{"formula": "CsLiFeCl4", "sg": "P-1", "xc": "r²SCAN+U+rVV10 shifted to the HSE06 gap", "index of refraction at 8° to the b-axis for a wavelength of 589 nm": 1.75, "refractive index n at 34° from [100] (λ = 589 nm)": 1.76, "principal index of refraction at λ = 589 nm with vibration direction 16° from c": 1.79}
{"formula": "chursinite (Hg3AsO4)", "xc": "r²SCAN", "K/G": 2.44, "P-wave velocity V_P [km s⁻¹]": 2.55, "shear sound velocity [km s⁻¹]": 1.31, "v_m [km s⁻¹]": 1.47, "characteristic Debye temperature Θ [K]": 169, "minimum lattice thermal conductivity [W m-1 K-1]": 0.43}
{"formula": "Ni5Cu4", "sg": "I4/mmm", "xc": "r²SCAN", "compression modulus [GPa]": 194}
{"formula": "TiPt4Al3", "sg": "Pmma", "xc": "r²SCAN", "principal component of the electric field gradient at the titanium site [×10²¹ V/m²]": 1.40, "electric field gradient asymmetry η at the titanium nucleus": 0.35, "Ti NQCC (absolute value) [MHz]": 8.34, "highest-frequency Ti NQR line [MHz]": 1.76}
{"formula": "FrLuMnSe3", "sg": "Cmcm", "xc": "r²SCAN+rVV10", "hole eff. mass (b direction) [m_0]": 2.1, "effective mass of holes in the c direction [m_0]": 5.0, "hole effective mass along a [m_0]": 6.3}
{"formula": "CoInSn4", "sg": "C2/c", "xc": "r²SCAN", "D(E_F) with spin-orbit interaction [per eV per atom]": 0.42}
{"formula": "Ho2UO6", "sg": "Immm", "xc": "r²SCAN", "minimum uranium–oxygen bond distance d_min [Å]": 2.15, "minimum holmium–oxygen bond distance d_min [Å]": 2.31}
{"formula": "Ti2MoRh9", "sg": "P4/mmm", "xc": "r²SCAN", "imaginary part of the dielectric constant due to interband transitions at 0.5 eV": 39, "imaginary part of the dielectric constant due to interband transitions at 0.75 eV": 45, "imaginary part of the dielectric constant due to interband transitions at 1 eV": 60, "imaginary part of the dielectric constant due to interband transitions at 1.25 eV": 49, "imaginary part of the dielectric constant due to interband transitions at 1.5 eV": 59, "imaginary part of the dielectric constant due to interband transitions at 2 eV": 49}
{"formula": "Rb2Pt(OH)6", "sg": "R-3", "xc": "r²SCAN", "principal component of the electric field gradient at the rubidium site [×10²¹ V/m²]": -2.31, "electric field gradient asymmetry η at the rubidium nucleus": 0.00, "Rb NQCC (absolute value) [MHz]": 7.45, "highest-frequency Rb NQR line [MHz]": 3.72, "principal component of the electric field gradient at the oxygen site [×10²¹ V/m²]": -14.3, "electric field gradient asymmetry η at the oxygen nucleus": 0.66}
{"formula": "K3InP2", "sg": "Ibam", "xc": "r²SCAN+rVV10", "mean Bader effective charge Q_B of K [e]": 0.75, "mean Bader effective charge Q_B of In [e]": 0.76, "mean Bader effective charge Q_B of P [e]": -1.51}
{"formula": "MgPt8In2", "sg": "Immm", "xc": "r²SCAN", "mean imaginary part of the interband dielectric function from 800 to 2500 nm": 47}
{"formula": "Nd3Rh4Sn13", "sg": "Pm-3n", "xc": "r²SCAN", "mean Bader atomic volume of neodymium [Å3]": 20.8, "mean Bader atomic volume of rhodium [Å3]": 20.8, "mean Bader atomic volume of tin [Å3]": 24.4}
{"formula": "Sc3Ru2PtGa3", "sg": "P-62m", "xc": "r²SCAN", "imaginary part of the dielectric constant due to interband transitions at 3 eV": 14, "imaginary part of the dielectric constant due to interband transitions at 5 eV": 9.1}
{"formula": "Ag5BiSe4", "sg": "Immm", "xc": "r²SCAN shifted to the HSE06 gap with spin–orbit coupling", "calculated absorption onset relative to the band gap [eV]": 0.25, "direct absorption edge (α = 10 μm⁻¹) [eV]": 1.33, "α_direct at λ = 589 nm [per μm]": 39, "η_max of an ideal 0.5 μm thick solar cell (direct transitions only) [%]": 12.2}
{"formula": "K2GeAs2", "sg": "Ibam", "xc": "r²SCAN+rVV10", "conduction-band effective mass [m_0]": 1.20}
{"formula": "Ba5SiO4Br6 (barium bromosilicate)", "sg": "C2/c", "xc": "r²SCAN+rVV10", "bulk modulus [GPa]": 35.7}